Ta(110) whose terrace holds 7.3 F atoms per nm², etch step *TaO + *F → TaOF(g) (the Ta is an adatom, and takes F from the terrace), 1.23 nm² cell / r2SCAN+rVV10 / transition-state Bader charge of the reacting F atom -0.77 e
Co(0001) with 1.2 F per nm² on its terrace, etch step *Co + *F → CoF(g) (the Co is an adatom, and takes F from the terrace), 0.84 nm² cell / r2SCAN+rVV10 / transition-state Bader charge of the reacting F atom -0.75 e